[PBEsol] cubic In4Sb3N in P-43m, #215: incompressibility = 54 GPa